Computed values

formula  case  functional  remark  shortest Ti-Al distance (adsorbate Ti, surface Al) [angstrom]  shortest I-Al distance (adsorbate I, surface Al) [angstrom]  longest Ti-I bond length in the adsorbate [angstrom]
TiI₄ adsorbed on the Al-terminated Al₃Ti(110) surface precovered with 17.1 Al atoms/nm²  simulation cell of 1.4 nm² in the surface plane  rev-vdW-DF2  an adsorbed state may be short-lived; it may split as it lands  2.72  2.67  3.13